{"compound": "Cl-terminated Si(111) (one Cl per surface Si atom)", "system": "etch step (*Si)3SiCl + H2O(g) → (*Si)3Si(OH) + HCl(g) (H2O replacing Cl), simulation cell of 1.15 nm²", "method": "HSE06-D3(BJ)//r²SCAN+rVV10", "remark": "not checked against measurements", "E_ads of the reactant (negative if bound) [eV]": -0.11, "reaction energy ΔE_r (free reactants → free products) [eV]": 0.21, "ΔE (separated reactants → adsorbed products) [eV]": -0.06, "desorption energy of the gas-phase product [eV]": 0.27}
{"compound": "α-cristobalite SiO2(101) with 4.9 single silanols per nm²", "system": "reaction O-H* + SiF4 → O-SiF3* + HF (first ligand exchange), 1.63 nm² cell", "method": "r²SCAN+rVV10", "remark": "not checked against measurements", "E_ads before reaction (negative = bound) [eV]": -0.35, "reaction energy after byproduct desorption, relative to the separated reactants [eV]": 0.10, "reaction energy ΔE at the best site sampled, with reactants and products at infinite separation [eV]": 0.03, "energy of the adsorbed products relative to the separated reactants, prior to desorption [eV]": -0.33, "desorption energy E_des of the gaseous product [eV]": 0.43}
{"compound": "otherwise clean AlSb(110)", "system": "reaction PH3(g) + CH3* → PH2* + CH4(g) (exchange with a surface group; the molecule's H atom bonds to the surface group's C atom, and the rest of the molecule stays on the surface) at a surface Al atom, a neighbouring Sb bears H, 1.61 nm² cell", "method": "rev-vdW-DF2//r²SCAN+rVV10", "remark": "not checked against measurements", "reactant adsorption energy (negative if bound) [eV]": -0.92, "net reaction energy including product desorption, from separated reactants to separated products [eV]": -0.38, "ΔE_rxn from the separated reactants to the adsorbed products, prior to desorption [eV]": -0.56, "E_des of the gaseous product [eV]": 0.18}
{"compound": "H-covered Ge(001)-2×1", "system": "reaction AsH3(g) + H* → AsH2* + H2(g) (exchange with a surface group; the two bonds swap partners) at a surface Sn atom next to Ge, 2.56 nm² cell", "method": "HSE06-D3(BJ)//r²SCAN+rVV10", "remark": "not checked against measurements", "reactant adsorption energy (negative if bound) [eV]": -0.31, "net reaction energy including product desorption, from separated reactants to separated products [eV]": -0.75, "ΔE_rxn from the separated reactants to the adsorbed products, prior to desorption [eV]": -0.82, "E_des of the gaseous product [eV]": 0.07}
{"compound": "beta-Si3N4 (0001) surface, 6.0 NH2/nm² + 6.0 NH/nm²", "system": "reaction N-SiH(NMe2)2* + NH2 → N-SiH(NH2)(NMe2)* + NMe2 (ligand's substitution by a radical; following N-H* + SiH(NMe2)3 → N-SiH(NMe2)2* + HNMe2; the grafted Si is bonded to one NH of the surface), A = 1.50 nm² per surface cell", "method": "HSE06-D3(BJ)//r²SCAN+rVV10 with a ωB97M-V cluster correction", "remark": "not checked against measurements; an electron probably moves on adsorption; the surface has already gained unpaired spins", "reactant adsorption energy (negative if bound) [eV]": -0.31}
{"compound": "fluorinated alpha-Al2O3(0001), 15.3 F/nm²", "system": "ligand transfer F* + In(CH3)3 → CH3* + InF(CH3)2, which hands CH3 to a top Al atom (originally bonded to 3 O and 3 F), surface area of 1.37 nm² per cell", "method": "ωB97M-V//r²SCAN+rVV10", "remark": "not checked against measurements", "reactant adsorption energy before reaction (negative means binding) [eV]": -0.46, "reaction energy ΔE = E(separated products) − E(separated reactants) [eV]": 1.65, "ΔE_rxn (separated reactants → adsorbed products, before desorption) [eV]": 0.25, "desorption energy (E_des) of the gas-phase product [eV]": 1.40}
{"compound": "bare GaAs(111)B-(2×2)", "system": "reaction GaCl3(g) → GaCl2* + Cl* (dissociative adsorption) at two atoms of one trimer (bare As and bare As), A = 1.66 nm² per surface cell", "method": "HSE06-D3(BJ)//r²SCAN+rVV10", "remark": "not checked against measurements", "reactant adsorption energy (negative if bound) [eV]": -1.12, "reaction energy from separated reactants to product [eV]": -0.64}
{"compound": "otherwise H-covered Ge(001)-2×1", "system": "reaction Si2Cl6(g) → SiCl3* + SiCl3* (dissociative adsorption) at the two atoms of one dimer (bare Ge and bare Ge), 2.56 nm² cell", "method": "HSE06-D3(BJ)//r²SCAN+rVV10 with a ωB97M-V cluster correction", "remark": "not checked against measurements", "reactant adsorption energy (negative if bound) [eV]": -0.76}
{"compound": "clean (110) face of GaSb", "system": "reaction SbH3(g) → SbH2* + H* (dissociative adsorption; SbH2 goes to the Ga atom and H to the Sb atom) at two bonded surface atoms (bare Ga and bare Sb), A = 1.58 nm² per surface cell", "method": "rev-vdW-DF2//r²SCAN+rVV10", "remark": "not checked against measurements", "reactant adsorption energy (negative if bound) [eV]": -0.49, "reaction energy from separated reactants to product [eV]": -0.31}
{"compound": "hydroxylated w-ZnO(10-10) (3.0 terminal OH, 3.0 bridging OH and 3.0 H2O per nm²)", "system": "reaction O-H* + AlMe2(OiPr) → O-AlMe(OiPr)* + CH4 (first ligand exchange), A = 1.34 nm² per surface cell", "method": "ωB97M-V//r²SCAN+rVV10", "remark": "not checked against measurements", "reactant adsorption energy (negative if bound) [eV]": -2.16, "net reaction energy including product desorption, from separated reactants to separated products [eV]": -1.82, "overall reaction energy at the best site found, separated reactants to separated products [eV]": -3.45, "ΔE_rxn from the separated reactants to the adsorbed products, prior to desorption [eV]": -2.11, "E_des of the gaseous product [eV]": 0.29}
{"compound": "GaF3(01-12) slab at its fivefold-coordinated site", "system": "ligand transfer F* + NbCl5 → Cl* + NbFCl4, which hands Cl to a top Ga atom (originally bonded to 5 F), surface area of 2.01 nm² per cell", "method": "rev-vdW-DF2//r²SCAN+rVV10", "remark": "not checked against measurements", "reactant adsorption energy before reaction (negative means binding) [eV]": -1.43}
{"compound": "single-layer MoS2 with one upper-sublayer S vacancy per 16 upper-sublayer S atoms", "system": "etch step COF2(g) → COF (near the surface, with no covalent bond to it) + F (on 3 Mo) (COF2 breaking its C-F bond), simulation cell of 1.40 nm²", "method": "rev-vdW-DF2//r²SCAN+rVV10", "remark": "not checked against measurements", "E_ads of the reactant (negative if bound) [eV]": -0.23, "product energy relative to the separated reactants [eV]": 0.69}
{"compound": "ScF3(100) surface at a six-coordinate site", "system": "ligand transfer F* + Si(CH3)4 → CH3* + SiF(CH3)3, which hands CH3 to a top Sc atom (originally bonded to 6 F), surface area of 1.62 nm² per cell", "method": "HSE06-D3(BJ)//r²SCAN+rVV10", "remark": "not checked against measurements", "reactant adsorption energy before reaction (negative means binding) [eV]": -0.89, "reaction energy ΔE = E(separated products) − E(separated reactants) [eV]": 1.30, "ΔE_rxn (separated reactants → adsorbed products, before desorption) [eV]": 0.45, "desorption energy (E_des) of the gas-phase product [eV]": 0.85, "net reaction energy including product desorption, relative to the separated reactants, for the lowest-energy surface form found [eV]": 0.99}
{"compound": "hydroxylated monoclinic HfO2(-111) with 2.3 terminal OH, 2.3 bridging OH and 2.3 H2O per nm²", "system": "reaction O-H* + Ta(NMe2)5 → O-Ta(NMe2)4* + HNMe2 (first ligand exchange), A = 1.31 nm² per surface cell", "method": "r²SCAN+rVV10", "remark": "not checked against measurements", "reactant adsorption energy (negative if bound) [eV]": -0.96, "net reaction energy including product desorption, from separated reactants to separated products [eV]": -0.58, "overall reaction energy at the best site found, separated reactants to separated products [eV]": -1.51, "ΔE_rxn from the separated reactants to the adsorbed products, prior to desorption [eV]": -1.32, "E_des of the gaseous product [eV]": 0.74}
{"compound": "amorphous-state AlOF", "system": "ligand transfer F* + HI → I* + HF, which hands I to a top Al atom (originally bonded to 4 F and 2 O), surface area of 1.39 nm² per cell", "method": "r²SCAN+rVV10", "remark": "not checked against measurements; one site of one small amorphous model; the starting site has a lower form", "reactant adsorption energy before reaction (negative means binding) [eV]": -0.70, "reaction energy ΔE = E(separated products) − E(separated reactants) [eV]": 0.52, "ΔE_rxn (separated reactants → adsorbed products, before desorption) [eV]": 0.32, "desorption energy (E_des) of the gas-phase product [eV]": 0.20}
{"compound": "clean InAs(110)", "system": "etch step *InF2 + F2(g) → *InF2-F + F (on 1 As and 1 In) (F2 splitting its F-F bond; once the site has reacted with 2 F2), surface area of 1.57 nm² per cell", "method": "HSE06-D3(BJ)//r²SCAN+rVV10", "remark": "not checked against measurements", "reactant adsorption energy before reaction (negative means binding) [eV]": -0.05, "reaction energy relative to the separated reactants [eV]": -5.13}